- stannite Cu2HgSiTe4 in I-42m, no. 121: r2SCAN + spin-orbit coupling (remark: The undoped crystal's own electrons and holes change the coefficient by 10 μV/K or more up to 10¹⁸ per cm³ at 300 K, up to 10¹⁹ at 600 K and up to 10²⁰ at 900 K, and the second set's often at heavier doping and lower temperature too. Those values, of which some even have their sign reversed, hang on the gap, and on giving electrons and holes the same relaxation time. r2SCAN usually makes a gap too narrow. HSE06 gives these bands a gap of 0.65 eV) undoped Seebeck coefficient (a, 300 K) -190 μV/K, undoped Seebeck coefficient (a, 600 K) -136 μV/K, undoped Seebeck coefficient (a, 900 K) -117 μV/K, undoped Seebeck coefficient (c, 300 K) -36 μV/K, undoped Seebeck coefficient (c, 600 K) -20 μV/K, undoped Seebeck coefficient (c, 900 K) -6 μV/K